{"formula": "CoRh₃Pt₂Al₈", "sg": "Cm", "xc": "LDA", "remark": "doubtful: it includes the strain energy of another functional's geometry", "energy of mixing ΔE_mix (reference states: Co₂PtAl₄ and Rh₂PtAl₄, both in space group R3̄m) [meV/atom]": 4.303}